First-principles data

wurtzite ZnO (P63mc), Te on O's site, net spin 0 μB at charge +6 and 1 μB at charge +5
functional: DD-r2SCAN
remark: the same atoms are lower as another defect; it has rearranged away from the named sites; one charge is never the lowest (negative U); an unsure charge correction
(6+/5+) charge transition level above the VBM: 1.55 eV
(6+/5+) charge transition level below the CBM: 1.80 eV

interstitial O near SiO₂ on Si-strained Si₀.₇₅Ge₀.₂₅(001), depth 1.7 Å in Si₀.₇₅Ge₀.₂₅ (interface 1), 3-fold Si coordination for q = +2, 2-fold for q = 0
functional: DFT-HSE06
remark: one site in one model; one charge is only metastable; its rebonding leaves an atom further out short of a bond; this method missed its lab check; includes rebonding
position of the vertical +1 → 0 level above the top of the valence band of Si₀.₇₅Ge₀.₂₅: 0.21 eV
E(q = 0, geometry of q = +1) − E(q = 0, relaxed geometry): 1.55 eV
ΔQ between the relaxed geometries of charge states +1 and 0: 8.4 amu^½ Å

reaction Ru(tmm)(CO)3* → Ru(CH2C(CH)CH2)(CO)3* + H* on Ru(10-15) precovered with 8.9 O per nm², 1.69 nm² cell, tmm: trimethylenemethane
functional: harmonic transition-state theory on r2SCAN+rVV10//rev-vdW-DF2
remark: the same calculation in rev-vdW-DF2 missed its lab check on clean surfaces' barriers; the layer rearranges into a higher form than its reference, and a lower one may exist; an adsorbed state may be short-lived; the layer has a lower arrangement that the search missed; the search may have missed a lower arrangement of the layer; the barrier may be too low, as DFT didn't follow the whole path; may be too fast, as any rise to the separated fragments isn't counted
decadic logarithm of the forward rate coefficient in s⁻¹ at 200 °C: 0.2
decadic logarithm of the forward rate coefficient in s⁻¹ at 300 °C: 2.5
decadic logarithm of the forward rate coefficient in s⁻¹ at 400 °C: 4.1

6-layer MoS₂ stacked AbA BcB AbA CaC AbA BcB from bottom to top, sites labeled bottom to top, uppercase for anions and lowercase for cations
functional: optB86b-vdW
remark: not checked against measurements
a (constrained to the monolayer lattice constant aML): 3.161 Å
potential step (top vacuum minus bottom vacuum): -59.1 mV
out-of-plane dipole moment per unit area P_2D (positive upward): -0.523 pC/m

aqueous oxidation of the Ge-Ge bond of Ge(OH)2-Ge on an edge of a ten-atom cage cut from germanium and capped with H, as on a (100) face (a cluster model of germanium) by peracetic acid, with 3 extra water molecules treated explicitly, 1 mol L⁻¹ etchant, oxidation via a multistep mechanism
functional: PBE0-D3(BJ)/SMD//B3LYP-D4
remark: this method missed its lab check
G(product complex) − G(separated reactants) at 25 °C: -345.3 kJ/mol

fluorine incorporated in place of oxygen in an amorphous Ga-Zn-O network (Ga-to-Zn ratio of 1 to 1), site mean
functional: DFT-HSE06
remark: a learned potential made the glass; not checked against measurements; a lower hop is often missed; one hop doesn't show how mobile it is
smallest single-hop migration energy barrier for F at charge +1: 1.57 eV

bare Cu(111), Br atom (bonded to 3 Cu of the surface; one of 3 alike) of reacted SbBr3 (split into Sb (on Cu) and 3 × Br (on Cu)), coverage 1.14 per nm²
functional: r2SCAN+rVV10
remark: other products may be lower
length of the shortest bond from bromine to surface copper: 2.47 Å
largest Br(adsorbate)–Cu(surface) bond distance: 2.55 Å
height z (z = 0 at the top heavy atom of the adsorbate-free surface): 2.1 Å

tungsten carbide (P-6m2), WC structure, under uniaxial compressive stress along [0001]
functional: RPBE
remark: not checked against measurements
ideal compressive strength (first maximum of the true stress): 219.7 GPa
compressive ε_eng at σ_peak: 18 %

TiN(001)/m-HfO₂(010)/TiN(001) stack with 3.7 extra O atoms per nm², Hf atom (bonded to 7 O at 2.15 to 2.28 Å and 1 N at 2.19 Å; bonded to the added N; 3.1 Å into the monoclinic HfO2(010) from the electrode's outer plane) at N on O's site (2.1 Å into the monoclinic HfO2(010) from the electrode's outer plane) in a stack
functional: r2SCAN ΔSCF
remark: atoms' shifts narrowly missed their lab check; one small model of the interface; the shift's zero is unsure by a few tenths of an eV; the frozen core made Hf's shifts 21% too large in test molecules
BE(Hf 4f) − mean BE(Hf 4f in defect-free monoclinic HfO₂(010), 3–5.5 Å from the metal): 0.06 eV

monoclinic gallium(III) oxide, Zn–Fe defect pair (Zn_{Ga}–Fe_{Ga}), charge +2, spin 3, on the Ga site with 4 O at a mean 1.84 Å and the Ga site with 6 O at a mean 2.00 Å, about C1 symmetry, nucleus: O with 2 Ga at 1.82 to 1.96 Å and 1 Fe at 1.98 Å, 1.98 Å from the atom with the most spin
functional: DD-PBE0 on HSE06 geometries
remark: the ground state is unsure
¹⁷O Fermi contact term: -13.8 MHz
anisotropic ¹⁷O hyperfine coupling constant b (A∥ = a + 2b): -2.50 MHz
quadrupolar coupling constant χ of oxygen-17: 4.91 MHz
spin density integrated over the atom's Voronoi cell: 0.163 electrons

4H-silicon carbide, Ti incorporated on the C sublattice (Ti_{C}), 4H polytype, off-site Ti_C(h) resembling Ti_i next to V_C, charge state +1, 1 unpaired electron
functional: DFT-r2SCAN
distance r(Ti–Si) to the nearest Si (counting atoms neighbouring Ti or its initial position): 2.19 Å
Ti–Si stretching force constant for the nearest Si among the neighbors of Ti and of its initial site: 17.0 eV/Å²
Ti–C distance for the 2 nearest C atoms among the neighbors of Ti and of its initial site: 2.19 Å
Ti–C stretching force constant for the 2 nearest C atoms among the neighbors of Ti and of its initial site: 7.3 eV/Å²
interatomic distance from Ti to each of its 2nd to 3rd nearest Si among the neighbours of Ti and of its original site: 2.30 Å
spring constant for stretching between titanium and each of the 2nd through 3rd closest silicon atoms adjacent to it or to its initial position: 12.5 eV/Å²

gas-phase reaction AlH(C₂H₅)₂ + AlH₃ ⟶ 2 AlH₂(C₂H₅)
functional: PW6B95-D3(BJ)//ωB97X-D3(BJ)
remark: not checked against measurements
enthalpy of reaction at 298 K: -0.3 kJ/mol

niobium metal (Im-3m), vacancy–C defect pair (V_{Nb}–Cᵢ)
functional: RPBE + defect scattering theory
Δρ0/c in the dilute limit: 8.06 μΩ cm per at.%

tantalum mononitride (P-62m), Cdᵢ diffusion
functional: DFT-r2SCAN
remark: not checked against measurements
Em along [001]: 2.64 eV
migration energy for three-dimensional diffusion: 2.88 eV
E_int − E_min, with E_int for the true interstitial and E_min for the lowest-energy form, on a host site: 0.14 eV
direct interstitial hopping barrier (no intermediate substitutional configuration): 2.50 eV

Si-N bond-breaking reaction in wet etching of silicon nitride by aqueous F⁻ (cluster model SiF₃-NH₂), 3 extra explicit H2O, [etchant] = 1 M, associative pathway
functional: DLPNO-CCSD(T)/CBS//B3LYP-D4 plus ωB97M-V/SMD solvation
remark: this method missed its lab check; the change with temperature is unreliable; ωB97M-V's Si-N barriers are far below those from measured etch rates
log10 of the Eyring rate constant per bond (s⁻¹) at 80 °C and 1 M etchant: 6.0

perovskite BaTiO3 with 1 Zn for Ti and 1 O vacancy in 8 formula units, lowest arrangement found, stress-free, space group Cm, pseudocubic axes a ≤ b ≤ c
functional: DFT (LDA)
remark: not checked against measurements; includes local shifts around the defects
average polar shift of Ti in the a direction: 0.029 Å
mean polar off-centring of titanium along the b axis: 0.029 Å
mean polar off-centring of titanium along the c axis: 0.043 Å